First-principles data

Calculations on Ti2W3N5 (Ama2) with r2SCAN yield an incompressibility of 368 GPa.
With r2SCAN, we obtain for Y2AlSiO5N (C2) an incompressibility of 130 GPa.
With r2SCAN+rVV10, we obtain for MgSnAs2 (Pna2_1) an incompressibility of 55 GPa.
With r2SCAN, we obtain for Y2Ni9B (P6/mmm) an incompressibility of 168 GPa.